gas-phase dissociation InH2(tBu) → InH2 + tBu | ωB97M-V//ωB97X-D3(BJ) (remark: not checked against measurements) | bond dissociation energy at 0 K: 2.21 eV
CHNH on the Sc/Si-terminated ScSi(010) surface (c < a < b setting) | rev-vdW-DF2 (remark: this method missed its lab check) | formation energy (against CH4(g), NH3(g) and H2(g)): 1.02 eV
monoclinic P21/c phase of ZrO2 with 1.56% uncompensated vacancies on the O sublattice, in its most stable orientation for a coherent match to the (001) plane of the polar polymorph under 0% biaxial strain, Zr32O63 supercell | r2SCAN+rVV10 (remark: not checked against measurements) | shortest edge of the pseudocubic cell: 5.061 Å | middle edge of the pseudocubic cell: 5.265 Å | longest edge of the pseudocubic cell: 5.270 Å
second intermediate in the aqueous cleavage of the Si-Ge bond of SiH2(OH)-GeH3 (a cluster model of SiGe) by water, 3 further explicit waters, in pure water, associative path; at this point: with the bond broken and a new group on the center | ωB97M-V/SMD//B3LYP-D4 | intrinsic atomic orbital charge on the central Si: 1.40 e | intrinsic atomic orbital charge on the leaving Ge: -0.28 e
Al-doped (11-24)[1-100] symmetric tilt GB in hcp Ru, solute coverage of one atom per 0.65 nm² | RPBE (remark: only its sign in r2SCAN was checked against measurements) | Rice-Wang change in the work of separation per solute atom (negative if embrittling) (solute at its most stable site on either fracture surface): -0.78 eV
pair of neutral As and Hg atoms in vacuum, lowest state identified, spin-unrestricted SCF | scalar-relativistic r2SCAN (remark: spin-contaminated, so the true ground state's may differ) | net number of unpaired spins (0.35 Å apart): 1
low-density non-crystalline InGaZnO4 (mass density 4.75 g/cm³), Zn atom (bonded to 3 O; 3.52 Å from the defect) at interstitial H (charge +1; as a hydroxyl; nearest metals Zn at 2.5 Å, In at 2.6 Å, Zn at 2.6 Å, In at 2.8 Å and In at 3.0 Å) | r2SCAN (remark: such values missed their lab check; a learned potential made the glass) | quadrupole coupling C_Q of ⁶⁷Zn: -47.0 MHz | field-gradient asymmetry η: 0.82
beta-Ga2O3 in C2/m, vacancy of Ga next to a vacancy of O, in its lowest form at each charge | r2SCAN (remark: the supercell may bias an open shell's anisotropy; not checked against measurements) | slope of the formation energy with tensile biaxial strain in the (001) plane (charge 0): 139 meV/% | slope of the formation energy with tensile strain under uniaxial stress along [100] (charge 0): 25 meV/%
Cu(111) (clean surface), reaction C11H19O2* + H2O → Hthd + OH* at a full inhibitor layer of 2,2,6,6-tetramethyl-3,5-heptanedione (enol) (bound by Hthd → C11H19O2* + ½ H2; 1.3 per nm²), 1.48 nm² slab cell, gas phase at 10 Pa | transition-state theory on optB88-vdW//r2SCAN+rVV10 (remark: r2SCAN+rVV10 missed its lab check on layers' densities and losses) | Arrhenius activation energy of desorption of the gaseous product (250 °C): 1.05 eV | log10 of the rate constant of desorption of the gaseous product in s⁻¹ (250 °C): 7.9 | log10 of the reaction probability per collision (250 °C): -5.6
wurtzite-structure GaN with 4.17% of its cation sites occupied by B, (0001) thin film under 0% biaxial strain, one quasirandom Ga46B2N48 supercell, monodomain state | LDA (remark: the same calculation in r2SCAN+rVV10 missed its lab check) | piezoelectric constant d33,f of a clamped film (along its normal): 1.85 pm/V
amorphous Si3N4 substrate (NH2 density 4.3/nm², NH density 4.3/nm²) after HF-eliminating chemisorption of the MoOF4 precursor on N-H* to give N-MoOF3*, reaction MoOF3* + H2 → MoHF3(OH)*, 1.16 nm² slab cell, gas phase at 10 Pa | transition-state theory on r2SCAN+rVV10 (remark: not checked against measurements; its edge-sharing tetrahedra may be unusually reactive; one patch of a glass that a learned potential made; the product can fall back, so it assumes a further step that takes 1 s; the slab has a lower form; with estimated vibrations) | log10 of the net rate per site in s⁻¹, ignoring competing reactions (150 °C): -26.4 | log10 of the net rate per site in s⁻¹, ignoring competing reactions (250 °C): -23.3 | log10 of the net rate per site in s⁻¹, ignoring competing reactions (350 °C): -21.2 | log10 of the net rate per site in s⁻¹, ignoring competing reactions (450 °C): -19.7
GeH4 adsorbed on amorphous Al2O3 with 7.2 OH per nm², coverage 0.90 per nm², intact | rev-vdW-DF2//r2SCAN+rVV10 (remark: not checked against measurements; one small patch, and a learned potential made the glass; the surface is metastable, as it has a lower form) | adsorption energy (negative if bound): -0.33 eV
the gas-phase dissociative ionization e⁻ + PbF3 → PbF2⁺ + F + 2 e⁻ | ωB97M-V//ωB97X-D3(BJ) (remark: not checked against measurements) | thermochemical threshold energy at 0 K: 12.88 eV
elementary step CH2C(O)O* + * → CH2* + CO2* on Co(0001) | rev-vdW-DF2 | C-C distance in the transition state (breaking bond): 1.97 Å | magnitude of the transition state's imaginary frequency (rigid slab): 394 cm-1 | net Bader charge on the adsorbate in the transition state: -1.22 e | zero-point correction to the forward barrier: -0.10 eV
the aqueous cleavage of the Si-N bond of Si(NH2)2(OH)-NHSiH3 (a cluster model of silicon nitride) by H2SO4, 3 further explicit waters, etchant at 1 mol/L, its parts already together, associative path | PBE0-D3(BJ)/SMD//B3LYP-D4 (remark: this method missed its lab check) | Gibbs energy of the third intermediate relative to the separated reactants (adduct, 25 °C): -88.0 kJ/mol | Gibbs energy of the fourth intermediate relative to the separated reactants (adduct, 25 °C): -76.8 kJ/mol | Gibbs energy of the fifth transition state relative to the separated reactants (Si-O forms, 25 °C): -47.1 kJ/mol | Gibbs energy of the fifth intermediate relative to the separated reactants (adduct, 25 °C): -98.7 kJ/mol | Gibbs energy of the sixth transition state relative to the separated reactants (Si-N breaks, 25 °C): -72.4 kJ/mol | Gibbs energy of the product complex relative to the separated reactants (25 °C): -109.4 kJ/mol
aqueous species CrF4(OH)(H2O)²⁻, quartet state, octahedral geometry | ωB97M-V/SMD//B3LYP-D4 with 12 explicit outer waters | total intrinsic atomic orbital charge on the outer waters: -0.50 e
amorphous TiO2 film surface with an areal OH density of 4.1/nm², tetrakis(dimethylamido)hafnium adsorbed on a full inhibitor layer of butylphosphonic acid (bound by BuPO3H2 + OH* → PC4H10O3* + H2O; 3.4 per nm²), simulation cell cross-section 1.46 nm² | transition-state theory on optB88-vdW//r2SCAN+rVV10 (remark: not checked against measurements; one patch of a glass that a learned potential made; with estimated vibrations) | Arrhenius activation energy of molecular desorption (250 °C): 1.21 eV | log10 of the rate constant of molecular desorption in s⁻¹ (150 °C): 4.6 | log10 of the rate constant of molecular desorption in s⁻¹ (250 °C): 7.4 | log10 of the rate constant of molecular desorption in s⁻¹ (350 °C): 9.3
gas-phase reaction e + AlH(OH)2 → Al(OH)2 + H⁺ + 2e | ωB97M-V//ωB97X-D3(BJ) (remark: not checked against measurements) | thermochemical threshold energy at 0 K: 17.18 eV
(011) twin boundary of C54 TiSi2 with an interstitial B atom, 1 solute atom per 1.13 nm², axes chosen with a < b < c | r2SCAN (remark: not checked against measurements; the fracture surfaces are metastable) | Rice-Wang change in the work of separation per solute atom (negative if embrittling) (solute left where the cleavage finds it): -0.55 eV | change in the work of separation per area (solute left where the cleavage finds it): -0.08 J/m² | free-surface segregation energy from an interstitial site in bulk TiSi2 (negative if bound) (solute left where the cleavage finds it): -0.64 eV
pair of neutral Ti and Xe atoms in vacuum, lowest-energy electronic solution found, vs. two non-interacting atoms | scalar-relativistic ωB97M-V (remark: not checked against measurements) | interaction energy (2 Å apart): 5.347 eV | interaction energy (2.2 Å apart): 2.726 eV | interaction energy (2.4 Å apart): 1.472 eV | interaction energy (2.6 Å apart): 0.869 eV | interaction energy (2.8 Å apart): 0.560 eV | interaction energy (3 Å apart): 0.375 eV
hydroxylated bixbyite In2O3(111), with 3.4 bridging OH per nm², band of the antisymmetric deformation of CH3 bonded to Si (6 modes per cell) at the reacting site after the step O-H* + SiMe3(NMe2) → O-SiMe3* + HNMe2, 1.8 nm² cell | r2SCAN+rVV10 (remark: not checked against measurements; noisy force constants; the product may have lower forms) | infrared intensity (per cell, field normal to the surface): 7.2 km/mol
polar orthorhombic (Pca21) Hf0.5Zr0.5O2 with B on 12.5% of the cation sites and compensating vacancies on 3.12% of the O sites, stress-free, one quasi-random Hf14Zr14B4O62 cell, uniform polarization reversal with oxygen crossing the cation planes, through Pbcm | HSE06 on r2SCAN+rVV10 geometries | computed band gap (at the transition state): 4.95 eV
monoclinic HfO2 in P21/c, B on Hf's site, charge 0, C1 symmetry | HSE06 at r2SCAN's lattice | mean distance from B to 3 O neighbours (for the defect's B): 1.378 Å
gas-phase DEA reaction AsHF2 + e⁻ → AsHF + F⁻ | ωB97M-V//ωB97X-D3(BJ) (remark: not checked against measurements) | thermochemical threshold energy at 0 K: 1.28 eV